Simulation summary

Calculations on a neutral missing Mo atom (VMo) in NbMo2Pt (space group No. 131) (32-atom supercell, elemental reference states) with r2SCAN+SOC yield a defect formation enthalpy ΔHf of 2.3 eV.
Calculations on a neutral O vacancy in RbLaMo2O8 (space group P4/nnc) (24-atom cell, from the pure elements) with AM05 (remark: doubtful: it includes the strain energy of another functional's geometry) yield a defect formation enthalpy ΔHf of 5.1 eV.
With r2SCAN+SOC, we obtain for neutral C in an interstitial position (C_i) in Pd7Au6Sn3 (space group No. 123) (32-atom supercell, elemental reference states) (remark: doubtful: it includes the strain energy of another functional's geometry) a defect formation enthalpy ΔHf of 4.2 eV.
Calculations on a neutral P antisite on the Ga site (PGa) in NaCl-type GaP (Ga-rich environment, 32 atoms per supercell) with PET-OMAD-S (machine-learned potential) yield a defect formation enthalpy ΔHf of 0.3 eV.